Simulation summary

GFN1-xTB (tight binding) run on In5AlP4As2 (P3m1), -1% biaxial strain in the (0001) plane finished: energy relative to the unstrained cell = 1.900 meV/atom, mean in-plane stress, positive in tension = -1.193 GPa
DFT (PBE) run on SiSn (Pmma), +0.75% biaxial strain in the (001) plane finished: energy relative to the unstrained cell = 0.927 meV/atom, mean in-plane stress, positive in tension = 0.704 GPa